Computed values

MgZn2S3 (Cmc21) by a calculation of effective masses (r2SCAN on HSE06's structure, without spin-orbit coupling) => magnitude of the exchange splitting of the conduction band edge 0.00 eV, CB to CB+1 separation ΔE at the CBM k-point 0.94 eV, minimum splitting between the top two valence bands near the VBM 0.00 eV, hole effective mass in the lightest direction 1.38 m_e, mh* along the heaviest direction 1.53 m_e, energy separation between the VBM and the opposite-spin valence band edge 0.00 eV
wurtzite-stannite Cu2CdSiS4 by a calculation of effective masses (r2SCAN on HSE06+D3's structure, without spin-orbit coupling) => magnitude of the exchange splitting of the conduction band edge 0.00 eV, CB to CB+1 separation ΔE at the CBM k-point 0.69 eV, minimum splitting between the top two valence bands near the VBM 0.10 eV, hole effective mass in the lightest direction 0.58 m_e, mh* along the heaviest direction 2.56 m_e, energy separation between the VBM and the opposite-spin valence band edge 0.00 eV
GaNbO3 (C2/m) by a calculation of effective masses (r2SCAN on HSE06's structure, without spin-orbit coupling) => magnitude of the exchange splitting of the conduction band edge 0.00 eV, CB to CB+1 separation ΔE at the CBM k-point 0.50 eV, minimum splitting between the top two valence bands near the VBM 0.48 eV, hole effective mass in the lightest direction 0.99 m_e, mh* along the heaviest direction 32.93 m_e, energy separation between the VBM and the opposite-spin valence band edge 0.00 eV
Bi2Se2S (R-3m) by r2SCAN => magnitude of the exchange splitting of the conduction band edge 0.00 eV, CB to CB+1 separation ΔE at the CBM k-point 1.12 eV, minimum splitting between the top two valence bands near the VBM 1.25 eV, hole effective mass in the lightest direction 0.19 m_e, mh* along the heaviest direction 0.31 m_e, energy separation between the VBM and the opposite-spin valence band edge 0.00 eV
ZnBeSe2 (I-42d) by a calculation of effective masses (r2SCAN on HSE06's structure, without spin-orbit coupling) => magnitude of the exchange splitting of the conduction band edge 0.00 eV, CB to CB+1 separation ΔE at the CBM k-point 0.06 eV, minimum splitting between the top two valence bands near the VBM 0.00 eV, hole effective mass in the lightest direction 0.65 m_e, mh* along the heaviest direction 0.66 m_e, energy separation between the VBM and the opposite-spin valence band edge 0.00 eV
Sr3Al3N5 (P-1) by a calculation of effective masses (r2SCAN on HSE06's structure, without spin-orbit coupling) => magnitude of the exchange splitting of the conduction band edge 0.00 eV, CB to CB+1 separation ΔE at the CBM k-point 1.06 eV, minimum splitting between the top two valence bands near the VBM 0.10 eV, hole effective mass in the lightest direction 1.45 m_e, mh* along the heaviest direction 5.70 m_e, energy separation between the VBM and the opposite-spin valence band edge 0.00 eV
Ba2WO5 (Pnma) by a calculation of effective masses (r2SCAN on HSE06's structure, without spin-orbit coupling) => magnitude of the exchange splitting of the conduction band edge 0.00 eV, CB to CB+1 separation ΔE at the CBM k-point 0.00 eV, minimum splitting between the top two valence bands near the VBM 0.00 eV, hole effective mass in the lightest direction 3.84 m_e, mh* along the heaviest direction 8.80 m_e, energy separation between the VBM and the opposite-spin valence band edge 0.00 eV
cubic cesium silver bismuth bromide by r2SCAN => magnitude of the exchange splitting of the conduction band edge 0.00 eV, CB to CB+1 separation ΔE at the CBM k-point 2.25 eV, minimum splitting between the top two valence bands near the VBM 0.56 eV, hole effective mass in the lightest direction 0.41 m_e, mh* along the heaviest direction 0.41 m_e, energy separation between the VBM and the opposite-spin valence band edge 0.00 eV
Ho12Si5S28 (P1) by a calculation of effective masses (r2SCAN on HSE06's structure, without spin-orbit coupling) => magnitude of the exchange splitting of the conduction band edge 0.00 eV, CB to CB+1 separation ΔE at the CBM k-point 0.47 eV, minimum splitting between the top two valence bands near the VBM 0.03 eV, hole effective mass in the lightest direction 1.35 m_e, mh* along the heaviest direction 41.99 m_e, energy separation between the VBM and the opposite-spin valence band edge 0.00 eV
ordered Ga0.25Al0.75N (Pm) by a calculation of effective masses (r2SCAN on HSE06's structure, without spin-orbit coupling) => magnitude of the exchange splitting of the conduction band edge 0.00 eV, CB to CB+1 separation ΔE at the CBM k-point 2.08 eV, minimum splitting between the top two valence bands near the VBM 0.00 eV, hole effective mass in the lightest direction 1.08 m_e, mh* along the heaviest direction 3.08 m_e, energy separation between the VBM and the opposite-spin valence band edge 0.00 eV
HgGa2S2 (R-3m) by r2SCAN => magnitude of the exchange splitting of the conduction band edge 0.00 eV, CB to CB+1 separation ΔE at the CBM k-point 0.35 eV, minimum splitting between the top two valence bands near the VBM 2.13 eV, hole effective mass in the lightest direction 0.66 m_e, mh* along the heaviest direction 15.42 m_e, energy separation between the VBM and the opposite-spin valence band edge 0.00 eV
BiInS (C2/m) by r2SCAN => magnitude of the exchange splitting of the conduction band edge 0.00 eV, CB to CB+1 separation ΔE at the CBM k-point 0.98 eV, minimum splitting between the top two valence bands near the VBM 0.06 eV, hole effective mass in the lightest direction 0.13 m_e, mh* along the heaviest direction 7.43 m_e, energy separation between the VBM and the opposite-spin valence band edge 0.00 eV
tricalcium aluminate (I4/mmm) by a calculation of effective masses (r2SCAN on HSE06's structure, without spin-orbit coupling) => magnitude of the exchange splitting of the conduction band edge 0.00 eV, CB to CB+1 separation ΔE at the CBM k-point 1.20 eV, minimum splitting between the top two valence bands near the VBM 0.16 eV, hole effective mass in the lightest direction 0.72 m_e, energy separation between the VBM and the opposite-spin valence band edge 0.00 eV, VB1–VB2 splitting at the VBM 0.19 eV
NaNd3GeS7 (P63) by a calculation of effective masses (r2SCAN on HSE06's structure, without spin-orbit coupling) => magnitude of the exchange splitting of the conduction band edge 0.00 eV, CB to CB+1 separation ΔE at the CBM k-point 0.55 eV, minimum splitting between the top two valence bands near the VBM 0.00 eV, hole effective mass in the lightest direction 1.43 m_e, mh* along the heaviest direction 1.71 m_e, energy separation between the VBM and the opposite-spin valence band edge 0.00 eV
lithium beryllium silicate (Pc) by a calculation of effective masses (r2SCAN on HSE06's structure, without spin-orbit coupling) => magnitude of the exchange splitting of the conduction band edge 0.00 eV, CB to CB+1 separation ΔE at the CBM k-point 2.68 eV, minimum splitting between the top two valence bands near the VBM 0.00 eV, hole effective mass in the lightest direction 1.92 m_e, mh* along the heaviest direction 7.62 m_e, energy separation between the VBM and the opposite-spin valence band edge 0.00 eV
Li2CdGeS4 (Pmn21) by a calculation of effective masses (r2SCAN on HSE06+D3's structure, without spin-orbit coupling) => magnitude of the exchange splitting of the conduction band edge 0.00 eV, CB to CB+1 separation ΔE at the CBM k-point 0.52 eV, minimum splitting between the top two valence bands near the VBM 0.01 eV, hole effective mass in the lightest direction 0.81 m_e, mh* along the heaviest direction 3.08 m_e, energy separation between the VBM and the opposite-spin valence band edge 0.00 eV
Mg2AlSbN4 (Pmn21) by a calculation of effective masses (r2SCAN on HSE06's structure, without spin-orbit coupling) => magnitude of the exchange splitting of the conduction band edge 0.00 eV, CB to CB+1 separation ΔE at the CBM k-point 1.83 eV, minimum splitting between the top two valence bands near the VBM 0.01 eV, hole effective mass in the lightest direction 0.66 m_e, mh* along the heaviest direction 39.04 m_e, energy separation between the VBM and the opposite-spin valence band edge 0.00 eV
Pb3TeO6 (C2/m) by r2SCAN => magnitude of the exchange splitting of the conduction band edge 0.00 eV, CB to CB+1 separation ΔE at the CBM k-point 1.53 eV, minimum splitting between the top two valence bands near the VBM 0.70 eV, hole effective mass in the lightest direction 0.72 m_e, mh* along the heaviest direction 4.47 m_e, energy separation between the VBM and the opposite-spin valence band edge 0.00 eV
HfSnTe4 (Cmc21) by r2SCAN => magnitude of the exchange splitting of the conduction band edge 0.00 eV, CB to CB+1 separation ΔE at the CBM k-point 0.00 eV, minimum splitting between the top two valence bands near the VBM 0.37 eV, hole effective mass in the lightest direction 0.21 m_e, mh* along the heaviest direction 0.83 m_e, energy separation between the VBM and the opposite-spin valence band edge 0.00 eV
MgGa2GeN4 (I-42m) by a calculation of effective masses (r2SCAN on HSE06's structure, without spin-orbit coupling) => magnitude of the exchange splitting of the conduction band edge 0.00 eV, CB to CB+1 separation ΔE at the CBM k-point 1.18 eV, minimum splitting between the top two valence bands near the VBM 0.00 eV, hole effective mass in the lightest direction 1.05 m_e, mh* along the heaviest direction 1.15 m_e, energy separation between the VBM and the opposite-spin valence band edge 0.00 eV
Pb3(BO3)2 (C2/m) by r2SCAN => magnitude of the exchange splitting of the conduction band edge 0.00 eV, CB to CB+1 separation ΔE at the CBM k-point 0.71 eV, minimum splitting between the top two valence bands near the VBM 0.48 eV, hole effective mass in the lightest direction 0.62 m_e, mh* along the heaviest direction 5.46 m_e, energy separation between the VBM and the opposite-spin valence band edge 0.00 eV
Li10SiP2S12 (P1) by a calculation of effective masses (r2SCAN on HSE06's structure, without spin-orbit coupling) => magnitude of the exchange splitting of the conduction band edge 0.00 eV, CB to CB+1 separation ΔE at the CBM k-point 0.51 eV, minimum splitting between the top two valence bands near the VBM 0.00 eV, hole effective mass in the lightest direction 8.37 m_e, mh* along the heaviest direction 19.76 m_e, energy separation between the VBM and the opposite-spin valence band edge 0.00 eV
La3ZnAlS7 (P63) by a calculation of effective masses (r2SCAN on HSE06's structure, without spin-orbit coupling) => magnitude of the exchange splitting of the conduction band edge 0.00 eV, CB to CB+1 separation ΔE at the CBM k-point 0.26 eV, minimum splitting between the top two valence bands near the VBM 0.00 eV, hole effective mass in the lightest direction 1.18 m_e, mh* along the heaviest direction 1.80 m_e, energy separation between the VBM and the opposite-spin valence band edge 0.00 eV